formula  space group  functional  remark  K0 [GPa]
MgMnIn4Se8 (magnesium manganese indium selenide)  R3m, No. 160  PET-OMat-S (machine-learned potential)  -  50
TaNbCl6Br2  C2, No. 5  LDA  -  33
CsRb3Sc4S8 (cesium rubidium scandium sulfide)  R3m, No. 160  GGA-PBEsol  -  51
Be3Zn3Si5GeAs12  P1  PET-MAD-S 1.6 (machine-learned potential)  -  72
AgCuAl2Se4  Amm2  PET-MAD-S 1.6 (machine-learned potential)  -  62
Ag-Cu compound Ag7Cu2  C2/m, No. 12  r²SCAN  -  111
Sc6WSb2 (scandium tungsten antimonide)  P-62m, No. 189  MACE-MPA-0 (machine-learned potential)  -  60
SrAgBiSe3  P21/m  PET-MAD-S 1.6 (machine-learned potential)  -  40
InGa3P2Sb2  C2, No. 5  GGA-PBEsol  -  63
Cu2AgSn3Sb3 (copper silver tin antimonide)  R3, No. 146  r2SCAN+rVV10  doubtful  27
PtSSe  Cm, No. 8  rVV10  -  50
Cu2HPS4  P1, No. 1  GGA-PBEsol  -  52
GaBiO4 (gallium bismuth oxide)  Cmmm, No. 65  GGA-PBEsol  -  168
La4PSe3  I4/mmm, No. 139  SevenNet-l3i5 (machine-learned potential)  -  68
Mg2GeSe4  Fd-3m, No. 227  PET-MAD-S 1.6 (machine-learned potential)  -  60
Ta-Ru-Pd-Sn compound Ta2RuPdSn2  I-42d, No. 122  HSE  -  176